Computed values

Crystal	Symmetry	Method	Volume per atom [A^3/atom]
GaAlS3	R-3m	HSE06+D3	19.2
La3PbB	Pm-3m	r2SCAN meta-GGA	30.6